{"formula": "CsF3Na2 (0 1 0) surface", "sg": "Immm, No. 71", "case": "4.6 Å thick film", "xc": "DFT-PBEsol", "calculated VBM–CBM gap [eV]": 5.34}
{"formula": "Hg4Mg2MnTe8Zn", "sg": "I-42m, No. 121", "xc": "HISS", "calculated VBM–CBM gap [eV]": 1.39}
{"formula": "AgNi4S8 (0 0 1) surface", "sg": "F-43m, No. 216", "case": "4.8 Å thick film", "xc": "DFT-PBEsol", "calculated VBM–CBM gap [eV]": 0.00}
{"formula": "CoGeW (10-10) surface", "sg": "P-62m, No. 189", "case": "15.6 Å thick film", "xc": "HSE12s", "calculated VBM–CBM gap [eV]": 0.00}
{"formula": "InMg2PtSr", "sg": "I4mm, No. 107", "xc": "SOGGA", "calculated VBM–CBM gap [eV]": 0.00}
{"formula": "Mo8Cr", "sg": "I4/mmm", "case": "(110) surface, 13.1 Å film", "xc": "DFT (r2SCAN)", "calculated VBM–CBM gap [eV]": 0.00}
{"formula": "AlAuCuInTe4", "sg": "I-4, No. 82", "xc": "r²SCAN+SOC", "calculated VBM–CBM gap [eV]": 0.15}
{"formula": "Al2As3In2P (11-20) surface", "sg": "P3m1, No. 156", "case": "4.1 Å thick film", "xc": "DFT (r2SCAN)", "calculated VBM–CBM gap [eV]": 2.25}